Calculated properties

| crystal | space group | method | result |
|---|---|---|---|
| AgF4Y | P4/mmm | r²SCAN | electron mass m* in the basal (ab) plane 0.61 m0; m_e*[001] 0.54 m0 |
| RbOH (rubidium hydroxide) | P21/m | r²SCAN | cell volume per atom 16.8 Å³/atom |
| Co2Sn3 | C2/c | r²SCAN | Co-site V_zz 2.94 ×10²¹ V/m²; electric field gradient asymmetry η at the cobalt nucleus 0.67; modulus of the cobalt nuclear quadrupole coupling e²Qq/h 29.9 MHz; highest-frequency Co NQR line 6.09 MHz |
| Br10CoPr6 | P-1 | r2SCAN+rVV10 | elastic constant C24 -3.1 GPa; elastic constant C25 -1.3 GPa; elastic constant C26 -8.6 GPa; elastic constant C34 -5.2 GPa; elastic constant C35 -6.2 GPa; elastic constant C36 5.2 GPa |
| Cl8H2NaRu | C2/m | r2SCAN+rVV10 | elastic constant C44 7.5 GPa; elastic constant C55 7.4 GPa; elastic constant C66 9.4 GPa; elastic constant C15 -0.6 GPa; elastic constant C25 -0.9 GPa; elastic constant C35 1.9 GPa |
| HoSbZr | I4/mmm | r2SCAN+rVV10 | interband ε_2 at 0.5 eV 46; interband ε_2 at 0.75 eV 36; interband ε_2 at 1 eV 24; interband ε_2 at 1.25 eV 16; interband ε_2 at 1.5 eV 13; interband ε_2 at 2 eV 13 |
| B2O6PuYb | R-3 | r2SCAN+U | total magnetic moment per atom 0.40 μB/atom |
| C18H16ClN3O2 | P-1 | r2SCAN+rVV10 | average C Bader charge 0.24 e; average H Bader charge 0.07 e; average O Bader charge -1.19 e; average N Bader charge -0.93 e; average Cl Bader charge -0.26 e |